DFT results

At the DFT-PBEsol level, trigonal InAl5N6 [#156] (under an applied pressure of 20 GPa) shows a softest optical mode frequency at q = 0 (negative if unstable) of 67.33 cm⁻¹, a one-third of the trace of the high-frequency dielectric tensor of 4.917 and a long-wavelength index of refraction (isotropic average) of 2.217.
At the PET-OMat-S (machine-learned potential) level, In2AlAs3 [I-4m2] shows a softest optical mode frequency at q = 0 (negative if unstable) of 52.88 cm⁻¹.